First-principles data

Within GGA-PBEsol, the (111) surface of Cs2ZrI6 [Fm-3m] (20.0 Å film) is found to have an ionization energy of 5.5 eV.
A (010) film of CaSb2 (about 9 Å thick, with Cd for the outermost Ca) was studied in GGA-PBEsol, where its work function equals 4.3 eV.
Within r²SCAN, the (100) surface of Sr2MgWO6 [I4/m] (5.6 Å film) is found to have an ionization energy of 5.0 eV.
Within LDA, As substituting for S in a sheet of GeS (1 in 16) (remark: doubtful) is found to have a net spin moment of the cell of 0.494 μB and a largest spin moment on one atom of 0.120 μB.